Calculated properties

compound	space group	system	functional	result	expt.
ZrNbN2	#187	-	PBEsol	mean density of states in a window of roughly ±0.2 eV centred on EF 0.476 states/eV per atom; mean Fermi velocity ⟨vF⟩ 5.468 10⁵ m/s	-
zinc-blende ZnSe	F-43m	+2% biaxial strain in the (001) plane, other dimensions held	RPBE+D3	calculated lowest direct bandgap 1.244 eV	unstrained ZnSe (cubic, F-43m): band gap = 2.6 eV
Cd5S3Se2	#160	at 4 GPa	PBEsol	conduction-band effective mass 0.09 m0	-
AgNi	P4/mmm	-	PBEsol	lattice parameter along the a axis 2.695 Å; lattice parameter c 3.701 Å; theoretical density 10.29 g cm⁻³; ⟨dNN⟩ 2.656 Å; smallest first-neighbour distance of nickel 2.656 Å; largest Ni–ligand distance in the first coordination shell 2.695 Å	-